DFT results

Bi2ZrHf3As2 (space group No. 156) was studied in GGA-PBEsol, where its density of states within about 0.4 eV of the Fermi energy equals 0.300 states/eV per atom.
Within HSE, a neutral La-on-Ti antisite (La(Ti)) in Rh2Ti2La (space group No. 139) (supercell size: 25 atoms) is found to have a density of states within about 0.4 eV of the Fermi energy of 0.704 states/eV per atom.